Formula	Symmetry	Functional	Result
HfZr3Au2	P4mm	PBEsol	elastic constant C33 167.1 GPa; elastic constant C44 73.61 GPa; Poisson's ratio (Hill average) 0.336; longitudinal speed of sound in a polycrystal 4.186 km/s; transverse speed of sound in a polycrystal 2.079 km/s; elastic Debye temperature 254.4 K
Ti4C3As	P63/mmc	PBEsol	elastic constant C33 346.6 GPa; elastic constant C44 168.6 GPa; Poisson's ratio (Hill average) 0.265